formula  symmetry  case  functional  remark  result
InAl₇N₈  No. 8  +1.6% uniaxial strain along [100], other dimensions held  PET-OMat-S (machine-learned potential)  -  energy relative to the unstrained cell 2.903 meV/atom; uniaxial stress, positive in tension 5.136 GPa
K₂TaNbO₆  No. 123  +0.5% biaxial strain in the (110) plane  GGA-PBEsol  -  energy relative to the unstrained cell 0.664 meV/atom; mean in-plane stress, positive in tension 1.927 GPa
rock-salt NaBr  -  +0.75% biaxial strain in the (111) plane  PET-MAD-S 1.6 (machine-learned potential)  -  energy relative to the unstrained cell 0.365 meV/atom; mean in-plane stress, positive in tension 0.296 GPa
Al₂B₃N₅  No. 5  -1.5% biaxial strain in the (001) plane  PET-OMAD-S (machine-learned potential)  -  energy relative to the unstrained cell 6.313 meV/atom; mean in-plane stress, positive in tension -9.011 GPa
AgIn  P4/mmm  +1% biaxial strain in the (100) plane  GGA-PBEsol  doubtful  energy relative to the unstrained cell -0.106 meV/atom
Ga₂AlAs₂Sb  No. 156  +1.5% uniaxial strain along [11-20], other dimensions held  PET-OMat-S (machine-learned potential)  -  energy relative to the unstrained cell 1.749 meV/atom; uniaxial stress, positive in tension 1.474 GPa
spinel MgRh₂O₄  -  -1% biaxial strain in the (111) plane  MACE-MPA-0 (machine-learned potential)  -  energy relative to the unstrained cell 1.467 meV/atom; mean in-plane stress, positive in tension -2.018 GPa
Fe₄Co₃Pd  No. 229  +3% uniaxial strain along [111]  EAM (force field)  -  energy relative to the unstrained cell 8.467 meV/atom; uniaxial stress, positive in tension 7.237 GPa
PtPdNi₂Si₄  No. 6  +2% biaxial strain in the (010) plane, other dimensions held  SevenNet-0 (machine-learned potential)  -  energy relative to the unstrained cell 11.27 meV/atom; mean in-plane stress, positive in tension 6.335 GPa
LaMnSi2  Cmcm  +2% biaxial strain in the (010) plane, other dimensions held  MACE-MPA-0 (machine-learned potential)  -  energy relative to the unstrained cell 8.953 meV/atom; mean in-plane stress, positive in tension 3.569 GPa
YScAlN₃  No. 156  +0.5% biaxial strain in the (0001) plane  GGA-PBEsol  -  energy relative to the unstrained cell 0.730 meV/atom; mean in-plane stress, positive in tension 2.251 GPa
YCd₂  No. 191  +1.5% biaxial strain in the (11-20) plane  PET-MAD-S 1.6 (machine-learned potential)  -  energy relative to the unstrained cell 3.443 meV/atom; mean in-plane stress, positive in tension 1.470 GPa
PbFCl-type YOCl  -  +1.5% biaxial strain in the (001) plane  GGA-PBEsol  -  energy relative to the unstrained cell 2.875 meV/atom; mean in-plane stress, positive in tension 1.940 GPa
Sc₃Ga₂N₅  No. 139  +3% biaxial strain in the (100) plane, other dimensions held  GGA-PBEsol  -  energy relative to the unstrained cell 29.33 meV/atom; mean in-plane stress, positive in tension 14.12 GPa
NaSbTe2  R-3m  +3.6% uniaxial strain along [0001], other dimensions held  PBE+D3(BJ)  -  energy relative to the unstrained cell 5.337 meV/atom; uniaxial stress, positive in tension 1.463 GPa
Pb₄S₂SeTe  No. 65  +2% uniaxial strain along [010]  PET-OMat-S (machine-learned potential)  -  energy relative to the unstrained cell 3.617 meV/atom; uniaxial stress, positive in tension 1.872 GPa
cubic spinel CdIn₂O₄  -  +0.75% biaxial strain in the (001) plane  PET-MAD-S 1.6 (machine-learned potential)  -  energy relative to the unstrained cell 0.571 meV/atom; mean in-plane stress, positive in tension 0.905 GPa
Ga₆Te₃Se₂S  -  2D sheet, +1.5% uniaxial strain along a shortest lattice vector  GGA-PBE  -  energy relative to the unstrained cell 1.184 meV/atom; uniaxial stress, positive in tension 0.855 N/m
La2Y2Lu2O9  P3m1  -2.4% uniaxial strain along [0001]  GGA-PBE  -  energy relative to the unstrained cell 2.881 meV/atom; uniaxial stress, positive in tension -2.621 GPa
K₂SeBr₆  No. 225  +0.5% uniaxial strain along [110]  PET-OMat-S (machine-learned potential)  -  energy relative to the unstrained cell 0.023 meV/atom; uniaxial stress, positive in tension 0.050 GPa
Zr₂MnCoSe₂  No. 160  -2% biaxial strain in the (0001) plane  GGA-PBE  -  energy relative to the unstrained cell 9.302 meV/atom; mean in-plane stress, positive in tension -4.443 GPa
Ba2ScTaO6  Pmm2  -1.5% uniaxial strain along [100]  GGA-PBE  -  energy relative to the unstrained cell 2.742 meV/atom; uniaxial stress, positive in tension -4.019 GPa
3R-CuAlO₂  -  +2.4% biaxial strain in the (0001) plane, other dimensions held  LDA  -  energy relative to the unstrained cell 12.90 meV/atom; mean in-plane stress, positive in tension 8.490 GPa
TiTaMo₄  No. 10  -0.75% biaxial strain in the (001) plane  PET-OMAD-S (machine-learned potential)  -  energy relative to the unstrained cell 1.671 meV/atom; mean in-plane stress, positive in tension -2.229 GPa